Simulation summary

compound  symmetry  system  lab value  theory  remark  result
wurtzite beryllium oxide  -  gallium replacing beryllium, charge +1  -  PBEsol  -  on-site IFC of Ga (softest axis) 25.7 eV/Å²; on-site force constant of Ga along the intermediate principal axis 29.0 eV/Å²; largest eigenvalue of the on-site force-constant matrix of Ga 29.0 eV/Å²
phosphosilicate glass with one P to eight Si (modelled as Si32P4O74)  -  reaction P-O + H2 → P-H + H-O of one molecule with one P-O bond, at one 1.55 Å bond picked as typical, with the attacked P bonded to 4 O, and the leaving O to 1 P and 1 Si at an angle of 145° to the bond, before the molecule comes  -  r2SCAN+rVV10  the glass is a bond-switching model  q_Bader(attacked P) 3.76 e; AIM charge on the departing oxygen atom -1.60 e
the gas-phase reaction BH2(NiPr2) → BH2 + NiPr2  -  -  -  ωB97M(2)//PBE0-D3(BJ)  not checked against measurements  bond dissociation energy at 298 K (as an enthalpy) 552.0 kJ mol⁻¹
a-Al₂O₃ with a surface OH coverage of 7.2 per nm²  -  Mo(CO)6 adsorbed on a full inhibitor layer of butylphosphonic acid (bound by BuPO3H2 + OH* → PC4H10O3* + H2O; 5.4 per nm²), less one molecule per cell,, 1.11 nm² cell  -  transition-state theory on HSE06-D3(BJ)//r2SCAN+rVV10  not checked against measurements; one patch of a glass that a learned potential made; the reference layer relaxed to a lower form; the slab has a lower form; with estimated vibrations  Arrhenius activation energy of molecular desorption at 250 °C 0.51 eV; 150 °C rate constant for desorption as the intact molecule, as log10(k/s⁻¹) 10.4; 250 °C rate constant for desorption as the intact molecule, as log10(k/s⁻¹) 11.5; 350 °C rate constant for desorption as the intact molecule, as log10(k/s⁻¹) 12.3
gas-phase dissociative ionization e⁻ + BeMe2 → BeMe⁺ + CH3 + 2 e⁻  -  -  -  r2SCAN-D4//ωB97X-D3(BJ)  not checked against measurements  reaction threshold energy from thermochemistry at 0 K 11.61 eV
interstitial N₂ in amorphous In-Ga-O (In:Ga = 1:1)  -  at a site beside a void where it rests at charge 0 as an N2 molecule, with N bonded to no metal, and N bonded to no metal, Fermi level at the conduction band minimum, against N2 gas  -  HISS  a learned potential made the glass; not checked against measurements; without dispersion; one site in one model  defect formation energy, q = 0 0.86 eV
hydroxylated bixbyite In2O3(111), with 3.4 bridging OH per nm²  -  band of the Hf-O stretch of O bonded to Hf and three In (mixed with the skeletal bend at In bonded to six O; one mode per cell) at the reacting site after the step O-H* + HfCl4 → O-HfCl3* + HCl, 1.8 nm² cell  -  rev-vdW-DF2  not checked against measurements; noisy force constants; the product may have lower forms  IR intensity per cell with the field normal to the surface 110 km/mol
H₂PO₄⁻ anion in water  -  singlet, protonated at phosphoryl O ×2; ligand, in any protonation state: phosphate  -  ωB97M-V/SMD//B3LYP-D4 with 12 explicit outer waters  -  average total IAO charge on the outer-sphere water molecules -0.22 e
WSi₂ (tungsten disilicide)  I4/mmm  C11b structure, under a constant hydrostatic pressure of 4 GPa  WSi2 (C11b, I4/mmm) at ambient pressure: a = 3.2, c = 7.81 Å  RPBE  -  cell length a 3.220 Å; lattice parameter c 7.849 Å
Cu (copper)  Fm3̄m  H adatom on the (111) surface, unreconstructed, with the B step (close-packed, with a triangular microfacet), on the vicinal (332) surface with terraces 11.7 Å wide, one H per 7.6 Å of step, with H at the step, in an fcc hollow, bonded to 2 Cu of the step's edge and 1 Cu of the terrace  -  r2SCAN+rVV10 on rescaled PBEsol geometries  not checked against measurements; sensitive to the k-mesh  energy relative to the most stable terrace site -0.09 eV
aqueous conversion of [Cu(C2F3O2)(H2O)3] (distorted tetrahedral, singlet, ligand bound by 1 carboxyl O) to [Cu(C2F3O2)(H2O)2] (T-shaped, singlet, ligand bound by 1 carboxyl O)  -  balanced by liquid water; ligand, in any protonation state: trifluoroacetate  -  PBE0-D3(BJ)/SMD//B3LYP-D4 with no outer waters  not checked against measurements  standard Gibbs energy difference (products − reactants) at 25 °C -9.1 kJ mol⁻¹
step with initial state cyclo[CCCH₂CH₂CCCH₂CH]* and final state CCH₂CH₂CCCH₂CHC* on Ir (111)  -  -  -  harmonic transition-state theory on r2SCAN+rVV10//rev-vdW-DF2  the same calculation in rev-vdW-DF2 missed its lab check on barriers  log10 of the forward rate constant in s⁻¹ at 200 °C 2.9; log10 of the forward rate constant in s⁻¹ at 300 °C 4.7; log10 of the forward rate constant in s⁻¹ at 400 °C 6.0; log10 of the reverse rate constant in s⁻¹ at 300 °C -3.9
clean (110) facet of W  -  reaction Ru(tmm)(CO)3 → C7H5O3Ru* + H* (by C-H scission; Ru(tmm)(CO)3 = tricarbonyl(trimethylenemethane)ruthenium) at a full inhibitor layer of pyridine (bound by pyridine → C5H4N* + ½ H2; 4.7 per nm²), 1.48 nm² cell  -  rev-vdW-DF2//r2SCAN+rVV10  not checked against measurements; the inhibitors move aside, over an unknown barrier  energy change of reaction from isolated reactants to adsorbed products 1.42 eV
H₃O⁺-mediated Ta–O bond hydrolysis in TaO(OH)₂–OTaO(OH)₂ (Ta₂O₅ cluster model) in aqueous solution  -  no further explicit waters, etchant at 1 mol/L, hydrolysis  -  ωB97M-V/C-PCM//B3LYP-D4  this method missed its lab check; the change with temperature is unreliable; the metal has fewer neighbors than in many solids, so may react far more easily than its film; the metal may hold too few waters; with so few waters the separated reactants lie too high, so the etchant seems too reactive; ωB97M-V's barriers on metals are below measured ones; forms with a further bridge, which can be much lower, were left out  log10 of the Eyring rate constant per bond (s⁻¹) at 80 °C and 1 M etchant -3.3; log10 of the Eyring rate constant per bond (s⁻¹) at 160 °C and 1 M etchant -0.4
reaction C2H4* → 2 CH2* on Mo/Si-terminated tetragonal MoSi2(110)  -  -  -  RPBE//rev-vdW-DF2  not checked against measurements  Δ_rE for separately adsorbed species 0.04 eV
a shorted capacitor of polar (Pca21) Hf0.5Zr0.5O2 (001) between Ti-ended TiC(111) electrodes  -  8 cation planes thick, ordered alloy, rock-salt TiC strained to fit the film, abrupt single-domain model, polarization counted from cubic fluorite  -  LDA on r2SCAN+rVV10 geometries  not checked against measurements; the film became distorted at an interface  normal component of the electric field within the film (negative if directed against the polarisation) -1.0 MV/cm
oxygen vacancy in low-density amorphous InGaZnO₄ (5.53 g/cm³)  -  168-atom sample no. 7  -  HISS + transition-state theory with r2SCAN prefactors  a learned potential made the glass; not checked against measurements; the highest saddle's energy is only estimated  log D (base 10, D in cm²/s) for the +2 charge state at 100 °C -25.3; log D (base 10, D in cm²/s) for the +2 charge state at 200 °C -20.2; log D (base 10, D in cm²/s) for the +2 charge state at 300 °C -16.8; log D (base 10, D in cm²/s) for the +2 charge state at 400 °C -14.4
gaseous Mo(CO)4(N2)⁺  -  cation of: tetracarbonyl(dinitrogen)molybdenum  -  ωB97M-V//ωB97X-D3(BJ)  -  spin degeneracy of the electronic ground state 2
tetragonal SnO₂ (P42/mnm) with 4.17% of the Sn atoms replaced by Sb (1.1×10²¹ cm⁻³)  -  periodic array of neutral dopants, at the undoped r2SCAN lattice, no spin-orbit coupling  -  LAK on r2SCAN geometries  not checked against measurements  dopant scattering strength for electrons 1.50 eV from the band edge at scattering vector 0.65 Å⁻¹, as rms matrix element times cell volume 97 eV Å³
yttrium–gold neutral-atom pair in isolation  -  lowest electronic state found, spin-unrestricted  -  scalar-relativistic Hartree-Fock  unlike r2SCAN's  net unpaired electron count at an internuclear distance of 0.4 Å 4; net unpaired electron count at an internuclear distance of 0.7 Å 4; net unpaired electron count at an internuclear distance of 1.8 Å 2
gaseous ZnEt2(NHMe2)⁺  -  doublet, cation of: (dimethylamine)diethylzinc  -  ωB97X-D3(BJ)  -  shortest distance from the central zinc atom to a ligand carbon atom 1.962 Å; maximum Zn–C distance (central atom to ligand) 2.271 Å; interatomic distance d(Zn-N) 2.031 Å; C–Zn–C angle 107 degrees; smallest angle subtended at zinc by its carbon and nitrogen neighbours 104 degrees; θ_max(C–Zn–N) 149 degrees
tetragonal (P42/nmc) Hf₀.₅Zr₀.₅O₂:Y with Y at a cation-site fraction of 12.5% and compensating V_O at an O-site fraction of 3.12%  -  clamped to the polar phase's (001) plane at -2% biaxial strain, in its own lowest orientation, one quasi-random Hf14Zr14Y4O62 cell  -  r2SCAN+rVV10  not checked against measurements  smallest of the three pseudocubic lattice parameters 4.977 Å; middle pseudocubic lattice parameter 5.150 Å; longest pseudocubic lattice constant 5.179 Å
BaZrO₃ perovskite  -  (001) film at +2% biaxial strain, space group Fmmm  -  PBEsol  not checked against measurements; its symmetry isn't settled  strain energy referenced to the fully relaxed, stress-free cell 57.0 meV per formula unit; ½(σ_11 + σ_22) in the film plane (positive when tensile) 6.2 GPa
the gas-phase dissociative electron attachment e⁻ + GeOF → GeF + O⁻  -  -  -  B2GP-PLYP-D3(BJ)//ωB97X-D3(BJ)  not checked against measurements  reaction threshold energy from thermochemistry at 0 K 2.45 eV
transition state of the gas-phase ligand exchange NbBr5 + SiH3N(CH3)2 → Nb(N(CH3)2)Br4 + SiH3Br  -  singlet path  -  ωB97X-D3(BJ)  -  breaking Nb–Br bond length 2.71 Å; Mayer bond order (MBO) of the Nb–Br bond being broken 0.63; breaking Si–N bond length 2.17 Å; Mayer bond order (MBO) of the Si–N bond being broken 0.43; bond-forming Nb···N distance 2.14 Å; forming-bond Nb-N Mayer BO 0.66
gas-phase ligand exchange Cu(Me-amd) + Si2H6 → CuH + CH3NC(CH3)N(CH3)SiH2SiH3  -  Me-amd: N,N'-dimethylacetamidinate  -  ωB97M-V//ωB97X-D3(BJ)  -  Eckart tunneling coefficient of the highest-lying transition state at 100 °C 1; Eckart tunneling coefficient of the highest-lying transition state at 200 °C 1; Eckart tunneling coefficient of the highest-lying transition state at 300 °C 1; Eckart tunneling coefficient of the highest-lying transition state at 400 °C 1
a-SiO₂ with a surface OH coverage of 4.1 per nm²  -  bis(cyclopentadienyl)ruthenium adsorbed on a full inhibitor layer of trimethoxy(propyl)silane (bound by Si(nPr)(OMe)3 + H* → SiC5H13O2* + CH4O; 2.8 per nm²), 1.45 nm² cell  -  optB88-vdW//r2SCAN+rVV10  not checked against measurements; one patch of a glass that a learned potential made; the slab has a lower form  adsorption energy for molecular (undissociated) adsorption, negative if favorable -0.70 eV
amorphous GaZnO_x (Ga/Zn = 1/1)  -  O atom (bonded to 2 Ga and 1 Zn; 2.97 Å from the defect) at an O vacancy (charge 0; the missing O was bonded to 2 Ga and 1 Zn; nearest metals Zn at 1.6 Å, Ga at 1.6 Å, Ga at 2.7 Å, Zn at 3.7 Å and Ga at 3.7 Å)  -  LAK on r2SCAN geometries  such values missed their lab check; a learned potential made the glass  ¹⁷O NMR quadrupolar coupling parameter C_Q 6.10 MHz
amorphous-phase AlOF  -  reaction AlBr* + F* + HBr(g) → AlBr2* + HF(g) at a top Al atom (originally bonded to 4 F and 2 O), in a rebuilt form of the surface, 1.39 nm² cell  -  ωB97M-V//r2SCAN+rVV10  not checked against measurements; a state may be metastable; one site of one small amorphous model  reaction energy of the ligand's uptake 0.47 eV
amorphous indium gallium zinc oxide with an atomic ratio of In:Ga:Zn = 1:1:4  -  O atom (bonded to 1 In, 1 Ga and 1 Zn at 1.81 to 2.15 Å), defect-free, quenched sample 3  -  r2SCAN with semicore states  such values missed their lab check; a learned potential made the glass  ¹⁷O NMR quadrupolar coupling parameter C_Q 4.76 MHz
zinc-blende aluminum phosphide  -  carbon replacing phosphorus  -  DD-RSH-CAM  this method missed its lab check  upper limit of the stable charge-state range 0.00 e; lowest stable net charge -1 e
Mo/o-Hf₀.₅Zr₀.₅O₂/Mo stack in short circuit ((001)-oriented Pca2_1 film, (110)-oriented metal)  -  8 cation planes thick, ordered alloy, bcc Mo strained to fit the film, abrupt single-domain model, polarization counted from cubic fluorite, with Ti in place of all the outermost cations at its top interface  -  PBEsol with a finer k-mesh on r2SCAN+rVV10 geometries  not checked against measurements  E_up − E_down per unit area -0.57 J/m2